Crystal, Symmetry, Case, Functional, Relative energy E_rel vs. the P63mc (form 1) polymorph [meV per atom]
3C-SiC, -, -, GFN1-xTB (tight binding), -16.02
wurtzite ZnS, P63mc, started as wurtzite, PET-OMAD-S (machine-learned potential), 1.20